Q: What does DFT-r2SCAN give for Sn3Ge7Si2 (space group Cm)?
A: The lattice parameter a is 13.76 angstrom, the lattice constant b is 4.135 angstrom and the unit-cell edge length c is 11.74 angstrom.

Task: estimate the PET-OMAD-S (machine-learned potential) result for IrRh2Pt intermetallic (space group P4/mmm, No. 123).
Answer: frequency of the lowest Γ-point optical mode (negative values denote imaginary frequencies) 97.64 cm-1

Task: estimate the DFT-HSE06 result for a neutral Hg_Zn center (site 1 of 7) in HgZn7S8 (mercury zinc sulfide) (space group Cm, No. 8) (supercell size: 32 atoms).
Answer: calculated largest Eg near the Fermi energy 2.484 eV and calculated energy gap between occupied and unoccupied states 2.484 eV

Q: What does EAM (force field) give for Ni2Pd2Cu (space group Cmcm)?
A: The bulk modulus B is 141 GPa.

Q: What does OFR2 give for Sr2GeO4 (010) (space group Fddd, No. 70) (7.8 Å thick film)?
A: The ionisation energy is 5.18 eV.

Q: What does DFT-r2SCAN give for a (010)-oriented film of WIrRh intermetallic (~9 Å thick, indexed on the ordered crystal's axes)?
A: The work function φ is 5.14 eV.

Q: What does DFT-PBEsol give for a neutral v_Fe center (4-fold site) in ZrFe6P4 (zirconium iron phosphide) (space group P-6m2, No. 187) (supercell size: 33 atoms)?
A: The average outward displacement of the defect's nearest neighbors is -0.046 angstrom and the maximum displacement of a host atom from its unrelaxed position is 0.056 angstrom.

Task: estimate the DFT-HSE06 result for vanadium at the molybdenum position (4-fold site) in MoRuCoSi3 (molybdenum ruthenium cobalt silicide) (space group R3m, No. 160) (1/6 substitution) (remark: doubtful: the cell isn't fully relaxed).
Answer: density of states N(E) averaged over approximately EF ± 0.4 eV 0.243 states/eV per atom